Simulation summary

crystal  case  theory  remark  migration barrier at +2% biaxial strain in the (001) plane in the most favourable orientation [eV]
GaP  migration of the Ge interstitial, path: the lowest for long-range travel, charge +2  r²SCAN  a rival form or path lies close; it may have changed its form; not checked against measurements  1.127